r²SCAN+rVV10 gives Ag1 Br6 Cs1 La1 (C2) a principal EFG component Vzz at the La site of -10.6 ×10²¹ V/m², a lanthanum electric field gradient (EFG) asymmetry parameter of 0.47, an abs(CQ) for La of 52.9 MHz and a highest nuclear quadrupole resonance frequency of lanthanum of 11.1 MHz.
r²SCAN+rVV10 gives Cs4PtH6 (Im-3m) a 5p-projected electron count per Cs site in the occupied bands of 6.0, a barycentre of the filled part of the Cs 5p band referenced to the Fermi energy of -10.85 eV, a 5d-projected electron count per Pt site in the occupied bands of 8.8, a barycentre of the filled part of the Pt 5d band referenced to the Fermi energy of -5.44 eV, a 1s-projected electron count per H site in the occupied bands of 1.3 and a barycentre of the filled part of the H 1s band referenced to the Fermi energy of -5.13 eV.
DFT (r2SCAN) gives arsenopyrite FeAsS a hole eff. mass (b direction) of 1.7 m0, a hole mass 7° off the bc-plane normal of 2.5 m0 and a hole eff. mass (7° from c) of 5.6 m0.
hybrid DFT (HSE06) gives C₈H₁₆MnN₈O₆ (P2₁/c) a computed band gap of 4.0 eV.
DFT (r2SCAN) predicts that Si1 Y1 Zn11 (C2/m) has an unscreened free-electron (Drude) plasma energy of 5.26 eV, a minimum principal-axis bare plasma energy ħω_p,min of 4.64 eV, a lowest-energy plasmon of 13.25 eV, a plasmonic quality factor −ε1/ε2 at 633 nm of 0.25, a percentage of solar radiation absorbed by an opaque slab of 30 % and a luminous transmittance T_lum for a 10 nm thin film of 9 %.
DFT (r2SCAN) gives Ga4 Hf1 Ni1 (Cmcm) an ε″ (interband, 0.5 eV) of 58, an ε″ (interband, 0.75 eV) of 54, an ε″ (interband, 1 eV) of 49, an ε″ (interband, 1.25 eV) of 41, an ε″ (interband, 1.5 eV) of 36 and an ε″ (interband, 2 eV) of 32.
r²SCAN+rVV10 predicts that CmH₂Br (R3̄m) has an atomic volume of 17 A^3/atom.
DFT (r2SCAN) predicts that Ag2 Ba1 Nb2 O7 (Imm2) has a density-of-states mass of conduction electrons of 0.80 m0, a CB effective density of states at 300 K of 1.8e+19 per cm³, an E_CB2 − E_CB1 of 0.35 eV, a hole effective mass mh* of 2.6 m0, a DOS effective mass m*_DOS (holes) of 2.9 m0 and a 300 K effective density of valence-band states NV of 1.2e+20 per cm³.